Computed values

the reaction Ir(cod)(Cp)* → Ir(cod)* + (Cp)* on Ir(111) precovered with 5.6 NH per nm², 1.61 nm² cell, cod: 1,5-cyclooctadiene by harmonic transition-state theory on r2SCAN+rVV10//rev-vdW-DF2 (remark: the same calculation in rev-vdW-DF2 missed its lab check on clean surfaces' barriers; the layer has a lower arrangement that the search missed; the search may have missed a lower arrangement of the layer; the saddle is mainly another motion than the bond's breaking; may be too fast, as any rise to the separated fragments isn't counted) -> log₁₀ of the forward rate constant k_f (s⁻¹) at 200 °C -3.2, log₁₀ of the forward rate constant k_f (s⁻¹) at 300 °C -0.4, log₁₀ of the forward rate constant k_f (s⁻¹) at 400 °C 1.6, base-10 logarithm of the reaction probability per incident gas molecule at 300 °C, if not blocked by the layer -7.6
reaction Mo(Cp)* → Mo* + (Cp)* on Mo(110) by harmonic transition-state theory on optB88-vdW//rev-vdW-DF2 (remark: the same calculation in rev-vdW-DF2 missed its lab check on barriers; an adsorbate's ring lies on the surface, and has nearly left its metal) -> log₁₀ of the forward rate constant k_f (s⁻¹) at 200 °C 11.4, log₁₀ of the forward rate constant k_f (s⁻¹) at 300 °C 11.7, log₁₀ of the forward rate constant k_f (s⁻¹) at 400 °C 11.8
reaction Al(CH3CH(CH2)CH3)2(dmap)* → Al(CH3CH(CH2)CH3)(dmap)* + CH3CH(CH2)CH3* on Al-terminated NiAl(100), dmap: 1-dimethylamino-2-propoxide by harmonic transition-state theory on r2SCAN+rVV10//rev-vdW-DF2 (remark: the same calculation in rev-vdW-DF2 missed its lab check on barriers) -> log₁₀ of the forward rate constant k_f (s⁻¹) at 200 °C 7.8, log₁₀ of the forward rate constant k_f (s⁻¹) at 300 °C 8.6, log₁₀ of the forward rate constant k_f (s⁻¹) at 400 °C 9.2, base-10 logarithm of the per-site reverse rate constant in s⁻¹ at 300 °C and unit coverages 1.8, log10 of the reactive sticking probability at 300 °C 0.0
step in which adsorbed RhCl(CO)2 and adsorbed Al react to give adsorbed Rh(CO)2 and adsorbed AlCl on Rh(100) by harmonic transition-state theory on r2SCAN+rVV10//rev-vdW-DF2 (remark: the same calculation in rev-vdW-DF2 missed its lab check on barriers) -> log10 of the forward reaction rate per site in s⁻¹ at unit coverages and 200 °C 10.4, log10 of the forward reaction rate per site in s⁻¹ at unit coverages and 300 °C 10.8, log10 of the forward reaction rate per site in s⁻¹ at unit coverages and 400 °C 11.1, base-10 logarithm of the per-site reverse rate constant in s⁻¹ at 300 °C and unit coverages 5.3